DFT results

1. B* on Ir(100): rev-vdW-DF2 shortest bond from adsorbate B to surface Ir 2.10 Å